{"compound": "hydroxylated monoclinic ZrO2(-111) surface (4.5 bridging OH/nm²)", "system": "surface Zr atom (bonded to 6 O, and to S of the adsorbate; 1.2 Å below the adsorbate-free surface's top heavy atom) beside reacted BuSH (split into C4H9S (on Zr) and H (on O)), surface coverage 0.75 nm⁻²", "method": "PBEsol ΔSCF on r2SCAN+rVV10 geometries", "remark": "its lab check passed, but had no case like this; its calibration, in a metal, may not carry over; other products may be lower; less sure for a transition metal in a compound", "Zr 3d5/2 BE (vs. E_vac of the adsorbate-free surface, one-point calibration to experiment) [eV]": 185.72}
{"compound": "dried a-SiO2 with strained, exposed Si atoms and 1.4 free OH groups per nm²", "system": "Zr atom (in Cl3Zr; bonded to 3 Cl, and to O of the surface) of reacted ZrCl4 (split into Cl3Zr (on O) and Cl (on Si)), surface coverage 0.69 nm⁻²", "method": "PBEsol ΔSCF on r2SCAN+rVV10 geometries", "remark": "its lab check passed, but had no case like this; one small patch, and a learned potential made the glass; the surface is metastable, as it has a lower form; its calibration, in a metal, may not carry over; other products may be lower; less sure for a transition metal in a compound", "Zr 3d5/2 BE (vs. E_vac of the adsorbate-free surface, one-point calibration to experiment) [eV]": 188.10}
{"compound": "hydroxylated α-Al2O3(0001), with 15.3 bridging OH per nm²", "system": "Zr atom (bonded to 4 F, and to 3 O of the surface) of intact adsorbed ZrF4, coverage 0.73 per nm²", "method": "PBEsol ΔSCF on r2SCAN+rVV10 geometries", "remark": "its lab check passed, but had no case like this; its calibration, in a metal, may not carry over; less sure for a transition metal in a compound", "Zr 3d5/2 BE (vs. E_vac of the adsorbate-free surface, one-point calibration to experiment) [eV]": 186.10}
{"compound": "clean Si(100)-p(2×2) with buckled dimers", "system": "Zr atom (bonded to 4 N, and to 2 Si of the surface) of intact adsorbed Zr(NMe2)4, surface coverage 0.85 nm⁻²", "method": "r2SCAN ΔSCF on r2SCAN+rVV10 geometries", "remark": "its lab check passed, but had no case like this; its calibration, in a metal, may not carry over; less sure, as electrons probably drifted into a level that the hole pulls down; less sure for a transition metal in a compound", "Zr 3d5/2 BE (vs. E_vac of the adsorbate-free surface, one-point calibration to experiment) [eV]": 185.72}
{"compound": "gaseous tetrakis(tert-butoxo)zirconium (Zr(OtBu)4)", "system": "Zr atom (bonded to 4 O), molecule in isolation", "method": "HSE06 ΔSCF on r2SCAN+rVV10 geometries", "remark": "its lab check passed, but lacked some of these elements; its calibration, in a metal, may not carry over; less sure for a transition metal in a compound", "zirconium 3d5/2 ionisation energy referred to the vacuum level and calibrated against one measured line [eV]": 186.50}
{"compound": "H_fcc/Ru(0001) at θ_H = 1", "system": "Zr atom (bonded to 4 N, and to 3 Ru of the surface) of intact adsorbed Zr(NMe2)4, surface coverage 0.99 nm⁻²", "method": "r2SCAN ΔSCF on r2SCAN+rVV10 geometries", "remark": "its lab check passed, but had no case like this; partly dissociated, with a bond stretched by over 18%; its calibration, in a metal, may not carry over; a bond of the surface opens; less sure for a transition metal in a compound", "BE(Zr 3d5/2) relative to the Fermi edge with single-line experimental calibration [eV]": 180.31}
{"compound": "monoclinic HfO2(-111) hydroxylated to 2.3 bridged and 2.3 terminal OH groups/nm²", "system": "Zr atom (in C6H18N3Zr; bonded to 3 N, and to 2 O of the surface) of the adsorbed product of the step O-H* + Zr(NMe2)4 → O-Zr(NMe2)3* + HNMe2, surface coverage 0.76 nm⁻²", "method": "HSE06 ΔSCF on r2SCAN+rVV10 geometries", "remark": "its lab check passed, but had no case like this; its calibration, in a metal, may not carry over; the product may have lower forms; less sure for a transition metal in a compound", "Zr 3d5/2 BE (vs. E_vac of the adsorbate-free surface, one-point calibration to experiment) [eV]": 185.76}
{"compound": "amorphous InGaZnO4 with 6.9 OH per nm²", "system": "Zr atom (in C8H25N4Zr; bonded to 4 N, and to 2 O of the surface) of reacted Zr(NMe2)4 (turned into C8H25N4Zr (with H from the slab, on Ga and O)), coverage 0.86 per nm²", "method": "HSE06 ΔSCF on r2SCAN+rVV10 geometries", "remark": "its lab check passed, but had no case like this; one small patch, and a learned potential made the glass; the surface is metastable, as it has a lower form; its calibration, in a metal, may not carry over; other products may be lower; less sure for a transition metal in a compound", "Zr 3d5/2 BE (vs. E_vac of the adsorbate-free surface, one-point calibration to experiment) [eV]": 185.63}